Calculated properties

formula, functional, κ_Eck at 100 °C for the highest-lying TS, κ_Eck at 200 °C for the highest-lying TS, κ_Eck at 300 °C for the highest-lying TS, κ_Eck at 400 °C for the highest-lying TS
vapor-phase conversion of ReCl₅ to Re(N(CH₃)₂)Cl₄ by protonolysis with HN(CH₃)₂ (byproduct HCl), ωB97M-V//ωB97X-D3(BJ), 1.7, 1.4, 1.3, 1.2